{"formula": "KNaHgS2", "sg": "Cmme, orthorhombic", "xc": "r2SCAN+rVV10", "distance to the next valence band [eV]": 0.05}
{"formula": "SrPdGeO5", "sg": "C2/c, monoclinic", "xc": "r²SCAN", "distance to the next valence band [eV]": 1.11}